Calculated properties

Within r2SCAN meta-GGA, Rh4IrIn5 (P4/mmm) is found to have a ρλ along the worst axis of 20.2 ×10⁻¹⁶ Ω m².